DFT results

(100) orthorhombic Ba3Al2Sn2 surface (space group Immm), 9.1 Å film by r²SCAN -> mean nearest-neighbour distance 3.056 Å, slab thickness between the outermost nuclei 7.369 Å, shortest nearest-neighbor distance 2.533 Å
ZrS2, sheet by optB86b-vdW -> electron affinity 5.36 eV
monoclinic ZrSnS2Te2 (space group Pm), nanosheet, 3 layers by HSE06+D3(BJ) (remark: doubtful) -> work function 5.64 eV
monoclinic TiVPd4 (space group C2/m) by HISS -> average DOS within approximately ±0.4 eV of the Fermi level 0.515 states/eV per atom
tetragonal MoPt6Pd (space group P4/mmm) by PBEsol -> average volume per atom 14.9 Å^3/atom
MnHg15S16 (space group I-43m) by WC -> maximum atom-resolved spin moment 4.177 Bohr magnetons
Fe2Zr3Si4 (space group C2/m), (010) surface, 3.9 Å film by HSE06 -> work function 3.64 eV
CoC4N2H8O4 (space group C2/m), sheet, 2 layers by HSE06+D3 (remark: doubtful: two programs disagree under rVV10) -> cleaving energy 0.51 J/m²